Calculations on HfZr5Rh6 in C2/m with DFT (r2SCAN) yield an imaginary part of the interband dielectric function at 0.5 eV of 49, an imaginary part of the interband dielectric function at 0.75 eV of 41, an imaginary part of the interband dielectric function at 1 eV of 32, an imaginary part of the interband dielectric function at 1.25 eV of 28, an imaginary part of the interband dielectric function at 1.5 eV of 26 and an imaginary part of the interband dielectric function at 2 eV of 22.
With DFT (r2SCAN), we obtain for intermetallic V3W6Mo2 in No. 12 a DOS at E_F with SOC of 0.41 per eV per atom.
With r²SCAN+rVV10, we obtain for Ca2SnP (calcium tin phosphide) in No. 63 a shear modulus of 21.1 GPa, an elastic modulus (E) of 53.9 GPa, a Poisson's ratio σ of 0.28, a mass per unit volume of 3.40 g/cm³, a bulk modulus −V(∂P/∂V) of 39.5 GPa and a universal anisotropy index A^U of 0.53.
With DFT (r2SCAN), we obtain for Mo2Pt in I41/amd an imaginary part of the interband dielectric function at 3 eV of 23 and an imaginary part of the interband dielectric function at 5 eV of 12.
Calculations on intermetallic Ca3Y3Ni4 in No. 38 with DFT (r2SCAN) yield a Bader volume averaged over Ca sites of 16.3 Å^3, a Bader volume averaged over Y sites of 21.6 Å^3 and a Bader volume averaged over Ni sites of 28.8 Å^3.
Calculations on Li2B2S5 in Cmcm with DFT (r2SCAN) yield an energy separation ΔE to the next valence band of 0.38 eV.
Calculations on scheelite-type yttrium chromate(V) with GW (G₀W₀@HSE06) yield a calculated energy gap of 2.40 eV.
Calculations on CaFe6Al6 in Immm with DFT (r2SCAN) yield a plasma frequency of 3.36 eV, a √⟨v_F²⟩ of 3.67 ×10⁵ m/s, a ρλ of 18.7 ×10⁻¹⁶ Ω m², a lowest free-carrier plasma energy of 2.47 eV, a highest plasma frequency ω_p in any direction of 4.60 eV and an electrical resistivity times electron mean free path (ρ·λ) for transport along the best axis of 10.9 ×10⁻¹⁶ Ω m².
Calculations on Cu3SeCl2 in No. 9 with DFT (r2SCAN) yield an average volume per atom of 19.9 Å³ per atom.
Calculations on intermetallic YPtZn3 in No. 63 with DFT (r2SCAN) yield a formation energy per atom of -0.63 eV/atom.
With r²SCAN+rVV10, we obtain for Tl3NpS3 (thallium neptunium sulfide) in No. 11 an average volume per atom of 29.1 Å³ per atom.
With r²SCAN+rVV10, we obtain for C7H6O4 in No. 2 a number of electrons in occupied 2p states per C atom of 2.5, a centroid of the occupied C 2p PDOS (E_VBM = 0) of -5.32 eV, a number of electrons in occupied 1s states per H atom of 0.5, a centroid of the occupied H 1s PDOS (E_VBM = 0) of -6.87 eV, a number of electrons in occupied 2p states per O atom of 4.6 and a centroid of the occupied O 2p PDOS (E_VBM = 0) of -5.20 eV.